Simulation summary

a-Si3N4 with an areal density of 4.3 per nm² for NH2 and 4.3 per nm² for NH, reaction [C2H3O2]* + Ru(chd)(CO)3 → [C2H3O2]Ru(chd)(CO)2* + CO (Ru(chd)(CO)3 = tricarbonyl(1,3-cyclohexadiene)ruthenium) at a full inhibitor layer of acetic acid (bound by AcOH + NH2* → C2H3O2* + NH3; 4.3 per nm²), less one molecule per cell,, 1.16 nm² supercell by ωB97M-V//r²SCAN+rVV10 (remark: not checked against measurements; its edge-sharing tetrahedra may be unusually reactive; one patch of a glass that a learned potential made; the separated products may be too high; the slab has a lower form) => reaction energy (from the separated reactants to the separated products) 0.63 eV